First-principles data

We ran r²SCAN+rVV10 on bare InP(110) following fluorine adsorption, 10.9 × 10¹⁴ cm⁻² F added (cell area 1.47 nm²) (remark: a rebuilt layer, which a real surface needn't reach; from a provisional projection) and found that its mean F-P ICOHP (added F bonded to 1 P) is -9.40 eV and its mean F-P bond order ICOBI (added F bonded to 1 P) is 0.64.